At the LDA level, Ni (Fm-3m) (collinear AFM, moments changing sign from one (111) plane to the next) (remark: doubtful: it includes the strain energy of another functional's geometry) shows an energy relative to the ferromagnetic start of 43.00 meV per Ni atom.